DFT results

[PBE+D3(BJ)] trigonal ordered HfS0.5Se1.5 (P3m1), neutral Se vacancy (site 6 of 6), 36-atom cell, chemical potentials of the pure elements: defect formation energy = 3.65 eV
[DFT-LDA] hexagonal ordered Hf0.5Zr0.5N (P-6m2), O at the N position, 5.56% O-doped, under -1.2% (0001) epitaxial strain: density of states within about 0.4 eV of the Fermi level = 0.260 states/eV per atom
[DFT (PBE)] monoclinic In2Ga3AlN6 (Pm), neutral In-on-Ga antisite (site 1 of 3), 24-atom cell, chemical potentials of the pure elements: defect formation energy = 1.30 eV
[DFT (PBE)] tetragonal ordered RbAl0.75Ga0.25O2 (P-4m2): mean electron mass = 0.38 electron masses